First-principles data

When a two-dimensional (2D) nanosheet of Fe2Ga2S5 (P63/mmc) (2 layers) is calculated with rVV10 (remark: not the ground state; doubtful: the cells may differ in a second way, such as a distortion that only some of them made, so their differences needn't come from the stated change), the electronic DOS in a window of about ±0.2 eV centered on the Fermi energy is 0.545 states/eV per atom. We ran DFT-PBEsol on a (100) film of Al2BP3 (about 7 Å thick (on the ordered crystal's own axes), with Sb for the outermost P) and found that its ionisation energy is 4.91 eV.